{"formula": "freestanding (100)-oriented tetragonal Hf0.5Zr0.5O2 (P42/nmc) thin film with a thickness of 8 cation layers", "case": "orientation given for a 3.6 Å × 3.6 Å × 5.2 Å cell, alternating hafnium and zirconium planes, 1×2 lateral cell, bare surfaces", "xc": "r2SCAN on r2SCAN+rVV10 geometries", "remark": "not checked against measurements; it may have no barrier to the lower form; only metastable", "surface energy (mean of both faces) [J m⁻²]": 1.6, "energy difference E − E_m (m: bulk monoclinic P21/c phase) [meV per cation]": 576.4, "absolute vacuum-level difference between the two surfaces [eV]": 0.38}
{"formula": "a free-standing (112) film of 8 cation layers cut from tetragonal (P42/nmc) HfO2", "case": "indexed on a 3.6 × 3.6 × 5.2 Å cell, with 4 H2O taken up on each face per 36 Å² cell", "xc": "one-shot HSE06 on r2SCAN+rVV10 orbitals and geometries", "remark": "the same calculation in r2SCAN+rVV10 missed its lab check; it may have no barrier to the lower form; only metastable", "surface energy (mean of both faces, relative to the crystal and free H2O at 0 K) [J m⁻²]": -0.4}
{"formula": "freestanding (110)-oriented tetragonal ZrO2 (P42/nmc) thin film with a thickness of 6 cation layers", "case": "planes indexed using lattice constants 3.6, 3.6, 5.2 Å, after adsorption of 2 HF on each face of the 26 Å² cell", "xc": "one-shot HSE06 on r2SCAN+rVV10 orbitals and geometries", "remark": "not checked against measurements; it may have no barrier to the lower form; only metastable", "surface energy (mean of both faces, relative to the crystal and free HF at 0 K) [J m⁻²]": -0.9, "energy with respect to the bulk monoclinic (P21/c) phase and isolated HF at 0 K [meV per cation]": -155.8}
{"formula": "a free-standing (0001) film of 2 cation layers cut from wurtzite (P63mc) AlN", "case": "2×2 cell, with 3 × (F⁻ added on the positive face and H⁺ added on the negative face) per 33 Å² cell", "xc": "one-shot HSE06 on r2SCAN+rVV10 orbitals and geometries", "remark": "not checked against measurements", "surface energy (mean of both faces, relative to the crystal and free HF at 0 K) [J m⁻²]": -0.1, "E − E(bulk P63mc wurtzite + free HF) at 0 K [meV per cation]": -38.7}
{"formula": "a free-standing (-201) film of 4 cation layers cut from β (C2/m) Ga2O3", "case": "indexed on a 12.2 × 3.0 × 5.8 Å cell, bare", "xc": "PBEsol on r2SCAN+rVV10 geometries", "remark": "not checked against measurements", "surface energy (mean of both faces) [J m⁻²]": 0.9}
{"formula": "TiN (3 3 2)", "sg": "No. 225", "case": "bulk-terminated steps on Ti-terminated (111) terraces, second most stable edge termination in PBEsol at chemical potentials midway between the elemental limits, lowest-coordinated atom Ti (CN = 2), N deficit of 0.33 per step period versus bulk plus terraces", "xc": "LDA on rescaled PBEsol geometries", "remark": "not checked against measurements", "surface energy (chemical potentials midway between the pure elements' limits) [J m⁻²]": 4.5}